Crystal  Space group  System  Theory  Remark  Electron affinity [eV]  expt.
wurtzite cadmium(II) telluride  -  (10-10)-oriented surface, film thickness 4.0 Å  AM05  -  3.47  CdTe (cubic, F-43m): electron affinity = 4.28 eV
Ti2CaSrO6  I-42m  (100)-oriented surface, film thickness 5.4 Å  GGA-PBEsol  -  2.39  -
MoSSe  -  sheet, under +1% of biaxial strain in its plane  HSE06  doubtful  3.63  -
ordered Mg0.5Zn0.5Te  P3m1  (11-20)-oriented surface, film thickness 8.8 Å  HSE06@PBE  -  3.01  -